DFT results

When Ta3NbCo8 [R3m] (-1.5% biaxial strain in the (0001) plane) is calculated with DFT (PBE) (remark: doubtful), the energy relative to the unstrained cell is 8.896 meV/atom.
We ran DFT-LDA on NiCu3 [P4/mmm] and found that its formation energy is 0.01 eV per atom.
When Zn$_6$WTeN$_8$ [Pm] is calculated with DFT (PBEsol), the shortest distance from N to its first shell of neighbours is 1.870 Å and the longest distance from N to its first shell of neighbours is 2.058 Å.
When Cs$_2$TiF$_6$ [P-3m1] (biaxial ε$_∥$ = -1.5%, (0001) plane) is calculated with PBE0, the calculated band gap is 7.93 eV.
We ran DFT (PBEsol) on CoRu$_2$Ni [Cm] and found that its density is 11.14 g/cm³, its mean distance to the nearest neighbour is 2.519 Å, its lattice constant a is 8.538 Å, its lattice constant b is 2.586 Å, its lattice constant c is 4.386 Å and its β of the conventional cell is 100.2 °.
We ran MS2 on SnGe3O8 [Immm] and found that its calculated smallest direct gap is 1.438 eV.
When CaMgS$_2$ [R-3m] (in the SrMgS$_2$ lattice) is calculated with HSE06@PBE, the calculated smallest direct gap is 4.239 eV.
We ran EAM (force field) on TiCoPtCu [Pmmm] (remark: doubtful: it relaxed to a cell whose proportions differ from the given one's by over 8%; without LO-TO splitting) and found that its highest zone-center phonon frequency is 301 cm⁻¹.
We ran PBE+D3(BJ) on Ag$_4$SrCS [P-6m2] (in the Na$_4$SrCS lattice) and found that its density of states within about 0.2 eV of the Fermi level is 0.324 states/eV per atom.
We ran MACE-MPA-0+D3(BJ) (machine-learned potential) on ZrSSe [P3m1] and found that its shear modulus (Hill average) is 22.56 GPa, its Young's modulus (Hill average) is 55.78 GPa, its elastic constant C11 is 126.8 GPa, its elastic constant C12 is 22.85 GPa, its elastic constant C13 is 8.14 GPa and its elastic constant C33 is 39.20 GPa.
When CoV$_2$RuO$_6$ [R3] is calculated with DFT (PBEsol), the density of states within about 0.2 eV of the Fermi level is 0.510 states/eV per atom, the spin polarisation near the Fermi level is 98.44 % and the largest spin moment on one atom is 0.998 μB.
We ran r2SCAN meta-GGA on Ca2Sc2CAs2 [P-6m2] (remark: without LO-TO splitting) and found that its highest zone-center phonon frequency is 388 cm⁻¹.
When ordered RuGe$_{0.25}$Si$_{0.75}$ [R3] is calculated with B3PW91, the calculated smallest direct gap is 1.212 eV.
We ran HSE06 hybrid DFT on a two-dimensional crystal of MgO and found that its electron affinity is 1.68 eV.
When ZnGeN$_2$ [R3m] (biaxial ε$_∥$ = +1.6%, (0001) plane) is calculated with WC, the calculated band gap is 0.00 eV. Experimentally, unstrained ZnGeN2 (Pna21) has a band gap of 3.2 eV.
We ran r2SCAN+D4 on GaSe [P6$_3$/mmc] (in the GaTe lattice) (remark: without LO-TO splitting) and found that its highest zone-center phonon frequency is 274 cm⁻¹. Experimentally, unstrained GaSe (ε, P-6m2) has a highest zone-centre phonon of 308 cm⁻¹ (298 K, A1' mode, Raman).
When ordered W$_{0.5}$Mo$_{0.5}$Se$_2$ [P-6m2] (biaxial ε$_∥$ = -1.6%, (0001) plane) is calculated with TASK, the hole mass (harmonic mean over directions) is 0.891 m_e.
We ran DFT (PBE) on Cd$_2$SO$_4$ [P2/c] and found that its mean distance from the Cd site to its 4 nearest neighbours is 2.450 Å.
We ran r2SCAN+D3(BJ)-ATM on MoSeTe [R3m] and found that its static dielectric constant is 15.3.
When Al$_3$P$_2$As [P3m1] ([0001] axis strained uniaxially by -1%) is calculated with DFT (PBE), the calculated smallest direct gap is 2.287 eV.
We ran rev-vdW-DF2 on ordered GeS$_{0.25}$Te$_{0.75}$ [Pm] (remark: doubtful: the gap is so narrow that the bands may be inverted) and found that its hole mass (harmonic mean over directions) is 0.107 m_e.
When Ga$_2$AlB$_3$N$_6$ [Amm2] is calculated with HSE06@PBE, the calculated band gap is 3.51 eV.
When GeZrO4 [P-4m2] is calculated with DFT (PBE), the calculated band gap is 1.12 eV.
We ran CHGNet 0.3.0 (machine-learned potential) on WNi [P4/mmm] (-1.6% biaxial strain in the (001) plane) and found that its lowest optical phonon at the zone centre (negative if imaginary) is 109.0 cm⁻¹.